(PH3S)(PH3Se) in P-1 / r²SCAN+rVV10 / total magnetic moment per atom: 0.0 μ_B/atom
LiMn$_{2}$F$_{6}$ in P1, No. 1 / r²SCAN+U fit to orders, Monte Carlo / Néel point from a spin-model fit to magnetic orders: 192 K
Ca$_{2}$Pd$_{9}$B$_{5}$ in P3m1, No. 156 / DFT-PBE / mass density: 7.41 g/cm^3 / energy above the convex hull of competing phases: 107 meV/atom / E$_{coh}$ per atom: 4.64 eV/atom / N(E$_{F}$): 0.50 per eV per atom
KNaMn$_{2}$O$_{4}$ in Pmmn, No. 59 / r²SCAN+rVV10 / volume: 12 Å3/atom
TbNbO4 in I41/amd / DFT-r2SCAN / mass density: 5.95 g/cm^3 / energy above the convex hull of competing phases: 119 meV/atom
CaNH in Pnma / DFT-r2SCAN / mass density: 2.70 g/cm^3 / energy above the convex hull of competing phases: -128 meV/atom / E$_{coh}$ per atom: 4.00 eV/atom
U$_{4}$Ga$_{7}$Al$_{6}$ in Im$\bar{3}$m, No. 229 / DFT-PBE / largest site-resolved magnetic moment: 2.17 μB / saturation magnetization: 0.00 T / absolute value of the spin polarization at E$_{F}$: 0.0 % / ferromagnetic stabilization energy relative to the lowest competing magnetic order: -112.8 meV per magnetic atom
YHfTaO$_{6}$ in P$\bar{1}$, No. 2 / DFT-r2SCAN / mass density: 8.76 g/cm^3 / energy above the convex hull of competing phases: 83 meV/atom / E$_{coh}$ per atom: 7.50 eV/atom
defect chalcopyrite cadmium gallium selenide in I$\bar{4}$, No. 82 / DFT-PBE / mass density: 4.99 g/cm^3 / E$_{coh}$ per atom: 2.98 eV/atom; vs experimental value: density = 5.32 g/cm³ (defect chalcopyrite)
Ho$_{2}$SeS$_{2}$ in C2, No. 5 / r²SCAN+rVV10 / mass density: 6.11 g/cm^3 / energy above the convex hull of competing phases: 34 meV/atom
LiCd$_{2}$GaS$_{4}$ in I$\bar{4}$, No. 82 / HSEsol / computed bandgap energy: 3.0 eV
DyCo2Ge2 in I4/mmm / DFT-PBE / mass density: 8.93 g/cm^3 / energy above the convex hull of competing phases: -83 meV/atom / N(E$_{F}$): 0.61 per eV per atom
Yb3TlN (ytterbium thallium nitride) in #221 / DFT-r2SCAN / mass density: 11.12 g/cm^3 / energy above the convex hull of competing phases: -32 meV/atom / E$_{coh}$ per atom: 3.54 eV/atom / N(E$_{F}$): 3.10 per eV per atom
nine-layer rhombohedral barium ruthenate / DFT-PBE / mass density: 6.75 g/cm^3 / energy above the convex hull of competing phases: -22 meV/atom / E$_{coh}$ per atom: 5.41 eV/atom / N(E$_{F}$): 0.28 per eV per atom
CrReO$_{5}$ in P4/n, No. 85 / r²SCAN+U / volume: 12 Å3/atom
LiAu$_{3}$S$_{2}$ in Pccm, No. 49 / r²SCAN+rVV10 / G-modulus: 8 GPa / modulus of elasticity: 22 GPa